Calculated properties

Compound, System, Theory, Calculated band gap [eV], measured
AlSb, +1.2% biaxial strain in the (111) plane, HSE06@PBE, 1.6, "unstrained AlSb (sphalerite, F-43m): band gap = 1.6 eV (298 K)"